r2SCAN+rVV10 gives an unsupported 6-cation-layer Hf0.5Zr0.5O2 (010) slab cleaved from the monoclinic P21/c phase (clean (2×1) slab, Hf planes alternating with Zr planes) (remark: not checked against measurements) a modulus of the in-plane polar displacement uIP (cations relative to anions, slab centre) of 0.050 Å and an absolute out-of-plane polar displacement of the cations with respect to the anions at mid-film of 0.006 Å.
r2SCAN+rVV10 predicts that a vacuum-separated ZrO2 (100) slab containing 5 cation planes and constructed from the antipolar orthorhombic structure (space group Pbca) (indices in the a, b, c = 10.1, 5.3, 5.1 Å setting, adsorbate-free) (remark: not checked against measurements; it may have no barrier to the lower form; only metastable) has a modulus of the in-plane polar displacement uIP (cations relative to anions, slab centre) of 0.118 Å and an absolute out-of-plane polar displacement of the cations with respect to the anions at mid-film of 0.016 Å.